Simulation summary

With r2SCAN+rVV10, we obtain for P42/nmc HfO2 containing 12.5 cation% Y, 6.25 cation% Ti and compensating vacancies on 3.12% of O sites (σ = 0, single SQS configuration, Hf26Y4Ti2O62) (remark: the tetragonal cell is distorted, and is tetragonal only on average) an effective coordination number of oxygen of 3.4 and an average bond length of O of 2.136 angstrom. Calculations on antipolar o-HfO2 (Pbca) containing 3.12% La and 3.12% Al on a cation basis plus compensating V_O on 1.56% of the O sublattice (σ = 0, single SQS configuration, Hf30LaAlO63) with r2SCAN+rVV10 yield an effective coordination number of oxygen of 3.4 and an average bond length of O of 2.124 angstrom. Calculations on Si-doped m-Hf0.5Zr0.5O2 (P21/c), 6.25 cat% Si (polar-phase (001) in-plane lattice, ε_∥ = 0%, this phase in its lowest-energy epitaxial orientation, single quasirandom Hf15Zr15Si2O64 supercell) with r2SCAN+rVV10 (remark: the monoclinic phase is strongly distorted) yield an effective coordination number of oxygen of 3.1 and an average bond length of O of 2.071 angstrom. Calculations on monoclinic (P21/c) ZrO2 with Y on 3.12% of the cation sites and Nb on 3.12% of the cation sites (stress-free, one quasi-random Zr30YNbO64 cell) with r2SCAN+rVV10 yield an effective coordination number of oxygen of 3.4 and an average bond length of O of 2.141 angstrom. Calculations on Y-doped monoclinic Hf0.5Zr0.5O2 (P21/c) with Y on 6.25% of cation sites and charge-compensating vacancies on 1.56% of O sites (σ = 0, single SQS configuration, Hf15Zr15Y2O63) with r2SCAN+rVV10 yield an effective coordination number of oxygen of 3.4 and an average bond length of O of 2.137 angstrom. With r2SCAN+rVV10, we obtain for Ti-doped m-Hf0.5Zr0.5O2 (P21/c), 6.25 cat% Ti (polar-phase (111) in-plane lattice, ε_∥ = -2%, this phase in its lowest-energy epitaxial orientation, single quasirandom Hf15Zr15Ti2O64 supercell) (remark: the monoclinic phase is strongly distorted) an effective coordination number of oxygen of 3.2 and an average bond length of O of 2.105 angstrom. Calculations on P42/nmc ZrO2 containing 3.12 cation% Al, 3.12 cation% Gd and compensating vacancies on 1.56% of O sites (σ = 0, single SQS configuration, Zr30AlGdO63) with r2SCAN+rVV10 yield an effective coordination number of oxygen of 3.2 and an average bond length of O of 2.138 angstrom. Calculations on non-polar orthorhombic (Pbcn) HfO2 with Y on 12.5% of the cation sites, Ge on 6.25% of the cation sites and compensating vacancies on 3.12% of the O sites (stress-free, one quasi-random Hf26Y4Ge2O62 cell) with r2SCAN+rVV10 yield an effective coordination number of oxygen of 2.8 and an average bond length of O of 2.064 angstrom. Calculations on polar o-Hf0.5Zr0.5O2 co-doped with cation-site Sc (6.25%) and anion-site F (3.12%) (σ = 0, single SQS configuration, Hf15Zr15Sc2O62F2) with r2SCAN+rVV10 yield an effective coordination number of oxygen of 3.4, an average bond length of O of 2.135 angstrom, an effective coordination number of fluorine of 2.9 and an average bond length of F of 2.211 angstrom. With r2SCAN+rVV10, we obtain for Mn-doped monoclinic Hf0.5Zr0.5O2 (P21/c) with Mn on 6.25% of cation sites and charge-compensating vacancies on 3.12% of O sites (σ = 0, single SQS configuration, Hf15Zr15Mn2O62) an effective coordination number of oxygen of 3.4 and an average bond length of O of 2.130 angstrom. Calculations on (Gd,Ta)-codoped HfO2 in the non-polar Pbcn phase, with Gd on 6.25% and Ta on 6.25% of cation sites (σ = 0, single SQS configuration, Hf28Gd2Ta2O64) with r2SCAN+rVV10 yield an effective coordination number of oxygen of 2.8 and an average bond length of O of 2.078 angstrom. With r2SCAN+rVV10, we obtain for Gd-doped monoclinic Hf0.5Zr0.5O2 (P21/c) with Gd on 18.8% of cation sites and charge-compensating vacancies on 4.69% of O sites (σ = 0, single SQS configuration, Hf13Zr13Gd6O61) an effective coordination number of oxygen of 3.3 and an average bond length of O of 2.148 angstrom. With r2SCAN+rVV10, we obtain for P42/nmc HfO2 containing 6.25 cation% Y, 3.12 cation% Ti and compensating vacancies on 1.56% of O sites (σ = 0, single SQS configuration, Hf29Y2TiO63) an effective coordination number of oxygen of 3.3 and an average bond length of O of 2.136 angstrom. Calculations on m-phase Hf0.5Zr0.5O2 (P21/c), Al dopant at 6.25% of cation sites, O vacancies at 1.56% (charge-compensating) and 1.56% (uncompensated) of O sites (σ = 0, single SQS configuration, Hf15Zr15Al2O62) with r2SCAN+rVV10 yield an effective coordination number of oxygen of 3.3 and an average bond length of O of 2.113 angstrom. With r2SCAN+rVV10, we obtain for tetragonal (P42/nmc) Hf0.5Zr0.5O2 with Al on 12.5% of the cation sites and compensating vacancies on 3.12% of the O sites (clamped to the polar phase's (001) plane at 0% biaxial strain, in its own lowest orientation, one quasi-random Hf14Zr14Al4O62 cell) (remark: the tetragonal cell is distorted, and is tetragonal only on average) an effective coordination number of oxygen of 3.1 and an average bond length of O of 2.083 angstrom. Calculations on tellurium-doped Hf0.5Zr0.5O2 in the polar Pca2_1 phase, Te on 3.12% of cation sites (σ = 0, single SQS configuration, Zr16Hf15TeO64) with r2SCAN+rVV10 yield an effective coordination number of oxygen of 3.4 and an average bond length of O of 2.138 angstrom. Calculations on t-phase HfO2 (space group P42/nmc) with 6.25 cation% La and 6.25 cation% Ta (polar-phase (001) in-plane lattice, ε_∥ = -2%, this phase in its lowest-energy epitaxial orientation, single quasirandom Hf28La2Ta2O64 supercell) with r2SCAN+rVV10 (remark: the tetragonal cell is distorted, and is tetragonal only on average) yield an effective coordination number of oxygen of 3.1 and an average bond length of O of 2.112 angstrom. Calculations on m-phase ZrO2 (P21/c) containing calcium at 3.12% and tantalum at 6.25% of all cations (σ = 0, single SQS configuration, Zr29Ta2CaO64) with r2SCAN+rVV10 yield an effective coordination number of oxygen of 3.4 and an average bond length of O of 2.136 angstrom. With r2SCAN+rVV10, we obtain for monoclinic (P21/c) Hf0.5Zr0.5O2 with Sc on 6.25% of the cation sites and compensating vacancies on 1.56% of the O sites (clamped to the polar phase's (111) plane at -2% biaxial strain, in its own lowest orientation, one quasi-random Hf15Zr15Sc2O63 cell) (remark: the monoclinic phase is strongly distorted) an effective coordination number of oxygen of 3.3 and an average bond length of O of 2.122 angstrom. Calculations on HfO2 (polar orthorhombic, No. 29) doped with Sc and Ta on 6.25% and 6.25% of the cation sites respectively (σ = 0, single SQS configuration, Hf28Sc2Ta2O64) with r2SCAN+rVV10 yield an effective coordination number of oxygen of 3.4 and an average bond length of O of 2.123 angstrom. Calculations on gallium- and fluorine-doped tetragonal Hf0.5Zr0.5O2 (space group P42/nmc) with Ga on 3.12% of the cation sites and F on 1.56% of the anion sites (σ = 0, single SQS configuration, Zr16Hf15GaO63F) with r2SCAN+rVV10 yield an effective coordination number of oxygen of 3.2, an average bond length of O of 2.129 angstrom, an effective coordination number of fluorine of 2.9 and an average bond length of F of 2.229 angstrom. Calculations on the polar Pca2₁ phase of Hf0.5Zr0.5O2 with 6.25 cat.% Ga and compensating vacancies on 1.56% of O sites (polar-phase (001) in-plane lattice, ε_∥ = -3%, this phase in its lowest-energy epitaxial orientation, single quasirandom Hf15Zr15Ga2O63 supercell) with r2SCAN+rVV10 yield an effective coordination number of oxygen of 3.3 and an average bond length of O of 2.113 angstrom. With r2SCAN+rVV10, we obtain for Al0.75Sc0.25N (wurtzite), O content 6.25% of anion sites, compensating cation vacancies 2.08% of cation sites ((0001) film, ε_xx = ε_yy = +3%, single SQS cell (Al35Sc12N45O3)) an effective coordination number of oxygen of 2.7 and an average bond length of O of 1.886 angstrom. With r2SCAN+rVV10, we obtain for the tetragonal (P42/nmc) phase of Hf0.5Zr0.5O2 doped with Gd on 6.25% of cation sites, with 1.56% of the O sites vacant for charge compensation (polar-phase (111) in-plane lattice, ε_∥ = -1%, this phase in its lowest-energy epitaxial orientation, single quasirandom Hf15Zr15Gd2O63 supercell) an effective coordination number of oxygen of 3.4 and an average bond length of O of 2.152 angstrom. Calculations on the tetragonal (P42/nmc) phase of Hf0.5Zr0.5O2 doped with Sr on 6.25% of cation sites, with 3.12% of the O sites vacant for charge compensation (polar-phase (111) in-plane lattice, ε_∥ = +2%, this phase in its lowest-energy epitaxial orientation, single quasirandom Hf15Zr15Sr2O62 supercell) with r2SCAN+rVV10 (remark: the tetragonal cell is distorted, and is tetragonal only on average) yield an effective coordination number of oxygen of 3.4 and an average bond length of O of 2.154 angstrom. Calculations on antipolar orthorhombic (Pbca) Hf0.5Zr0.5O2 with Cd on 9.38% of the cation sites and compensating vacancies on 4.69% of the O sites (stress-free, one quasi-random Zr15Hf14Cd3O61 cell) with r2SCAN+rVV10 yield an effective coordination number of oxygen of 3.4 and an average bond length of O of 2.142 angstrom. Calculations on charge-compensated La/Ce co-doped polar orthorhombic HfO2 (Pca2_1) with La on 12.5% and Ce on 6.25% of cation sites and vacancies on 3.12% of O sites (σ = 0, single SQS configuration, Hf26La4Ce2O62) with r2SCAN+rVV10 (remark: the polar phase is strongly distorted) yield an effective coordination number of oxygen of 3.3 and an average bond length of O of 2.155 angstrom. With r2SCAN+rVV10, we obtain for P42/nmc HfO2 containing 6.25 cation% Al, 6.25 cation% Sc and compensating vacancies on 3.12% of O sites (σ = 0, single SQS configuration, Hf28Al2Sc2O62) (remark: the tetragonal cell is distorted, and is tetragonal only on average) an effective coordination number of oxygen of 3.2 and an average bond length of O of 2.100 angstrom. Calculations on the polar Pca2₁ phase of Hf0.5Zr0.5O2 with 6.25 cat.% Y and compensating vacancies on 1.56% of O sites ((111) film, ε_xx = ε_yy = -2%, single SQS cell (Hf15Zr15Y2O63)) with r2SCAN+rVV10 yield an effective coordination number of oxygen of 3.4 and an average bond length of O of 2.126 angstrom. Calculations on the polar Pca2₁ phase of Hf0.5Zr0.5O2 with 6.25 cat.% Ca and compensating vacancies on 3.12% of O sites ((001) film, ε_xx = ε_yy = 0%, single SQS cell (Hf15Zr15Ca2O62)) with r2SCAN+rVV10 yield an effective coordination number of oxygen of 3.4 and an average bond length of O of 2.136 angstrom. Calculations on P42/nmc tetragonal Hf0.5Zr0.5O2 containing 6.25% germanium on the metal sites (polar-phase (111) in-plane lattice, ε_∥ = -3%, this phase in its lowest-energy epitaxial orientation, single quasirandom Hf15Zr15Ge2O64 supercell) with r2SCAN+rVV10 (remark: the tetragonal cell is distorted, and is tetragonal only on average) yield an effective coordination number of oxygen of 3.0 and an average bond length of O of 2.090 angstrom. With r2SCAN+rVV10, we obtain for cerium-doped Hf0.5Zr0.5O2 in the polar Pca2_1 phase, Ce on 6.25% of cation sites (polar-phase (001) in-plane lattice, ε_∥ = 0%, this phase in its lowest-energy epitaxial orientation, single quasirandom Hf15Zr15Ce2O64 supercell) an effective coordination number of oxygen of 3.4 and an average bond length of O of 2.145 angstrom.